DFT results

According to r2SCAN+rVV10, a single Ru atom adsorbed on Nb(100) (remark: the program warned about an electronic state) has a distance to the nearest Nb atom (at the easiest hop's saddle) of 2.36 Å, a height above the clean surface's outermost atom (at the easiest hop's saddle) of 0.97 Å, a Bader charge (at the easiest hop's saddle) of -1.15 e and a magnitude of its Hirshfeld spin moment (at the easiest hop's saddle) of 0.33 μB.

At the r2SCAN+rVV10 level, one Nb adatom on pseudomorphic 2 ML Nb/W(110) (remark: functionals disagree on its spin; the added element's arrangement is assumed) shows a distance to the nearest Nb atom (at the easiest hop's saddle) of 2.52 Å, a height above the clean surface's outermost atom (at the easiest hop's saddle) of 1.96 Å, a Bader charge (at the easiest hop's saddle) of -0.01 e and a magnitude of its Hirshfeld spin moment (at the easiest hop's saddle) of 1.65 μB.

According to r2SCAN+rVV10, a single Co adatom on one layer of pseudomorphic Nb on Mo(110) (remark: functionals disagree on its spin; the added element's arrangement is assumed) has a distance to the nearest Nb atom (at the easiest hop's saddle) of 2.47 Å, a height above the clean surface's outermost atom (at the easiest hop's saddle) of 1.99 Å, a Bader charge (at the easiest hop's saddle) of -0.38 e and a magnitude of its Hirshfeld spin moment (at the easiest hop's saddle) of 1.95 μB.